Task: estimate the DFT-PBEsol result for a neutral vacant Nb site (Va_Nb) (site 1 of 2) in HfTa₃Nb₂N₆ (space group P3m1, no. 156) (48-atom cell).
Answer: density of states within about 0.4 eV of the Fermi level 0.271 states/eV per atom

Q: What does MGGAC give for the (010) surface of monoclinic Cu2SiS3 (space group Cc) (16.6 Å film)?
A: The ionization potential is 5.61 eV.

Q: What does optPBE-vdW give for a neutral vacant C site (Va_C) in Nb₈CN₃ (space group P3̄m1, no. 164) (48-atom cell)?
A: The density of states within about 0.4 eV of the Fermi level is 0.519 states/eV per atom.

Q: What does DFT-PBEsol give for a Pd-on-Mo substitution (Pd_Mo) in alpha-MoB₂ (12.5% Pd)?
A: The density of states within about 0.4 eV of the Fermi level is 0.426 states/eV per atom.

Q: What does DFT-r2SCAN give for a Bi-on-Sr substitution (Bi_Sr) in Sr₂AsI (space group R3̄m, no. 166) (1 in 14)?
A: The net spin moment of the cell is 1 μB and the largest spin moment on one atom is 0.173 μB.

Task: estimate the DFT-HSE06 result for Sc₃Pd₂Zn (space group P4/mmm, no. 123) (remark: doubtful: it includes the strain energy of another functional's geometry).
Answer: energy of formation -0.84 eV per atom

Task: estimate the DFT-HSE06 result for Ba₂Y₂O₅ (space group C2/m, no. 12).
Answer: calculated band gap 4.29 eV

Q: What does OFR2 give for Nb4CrN5 (space group I4/m) (remark: doubtful: it includes the strain energy of another functional's geometry)?
A: The energy of formation is -1.13 eV per atom.

Task: estimate the r2SCAN+rVV10 result for the (010) surface of K2S2O5 (space group P21/m) (9.2 Å film).
Answer: electron affinity 2.32 eV

Task: estimate the r2SCAN+rVV10 result for a Sn-on-Bi substitution (Sn_Bi) in BiInMn₂O₆ (space group R3, no. 146) (1 in 4).
Answer: net spin moment of the cell 33 μB and largest spin moment on one atom 3.986 μB

Task: estimate the DFT-PBEsol result for C14 Laves phase ScRe₂.
Answer: energy of formation -0.31 eV per atom

Q: What does MACE-MPA-0 (machine-learned potential) give for Cd substituting for Zn in PdZnF6 (space group R-3) (1 in 4)?
A: The substitution energy is 0.43 eV.

Q: What does DFT-PBEsol give for a Ge-on-Ga substitution (Ge_Ga) (site 1 of 2) in Mg₃Ga (space group R3̄m, no. 166) (1 in 8)?
A: The density of states within about 0.4 eV of the Fermi level is 0.376 states/eV per atom.

Task: estimate the DFT-r2SCAN result for Zr₃Mn₃Ge₂Si (space group P6̄2m, no. 189) (remark: doubtful).
Answer: energy of formation -0.76 eV per atom

Q: What does Stillinger-Weber (force field) give for Hg₂Zn₄S₂Te₃Se (space group Cm, no. 8)?
A: The bulk modulus is 71 GPa.

Q: What does HISS give for the (110) facet of WPd₅Cu₄ (space group P4/mmm, no. 123) (7.9 Å film)?
A: The density of states within about 0.2 eV of the Fermi level is 0.345 states/eV per atom.